Calculated properties

Formula & Symmetry & Method & Result \\
\hline
Ca$_3$Ga$_2$N$_4$ & #15 & an optimally tuned hybrid (PBE-based, with a spin-orbit correction) & calculated E$_g$,dir − E$_g$,fund (OT hybrid functional) 0.00 eV \\
HfTe$_4$ & #124 & HSE & formation energy per atom -0.6 eV atom⁻¹ \\